O vacancy decorated with 2 H atoms near the amorphous SiO2/amorphous InGaZnO4 interface, 0.8 Å into the a-InGaZnO4 from interface 1
functional: r²SCAN
remark: one site in one model; a lower structure may be missing; the passivant doesn't stay bonded at the defect; includes a wider rearrangement of the stack; an unsure charge correction; its depth differs with its charge; not checked against measurements
E_reaction (passivation, H2 reservoir) at E_F = E_midgap of amorphous InGaZnO4, negative for exothermic: -3.45 eV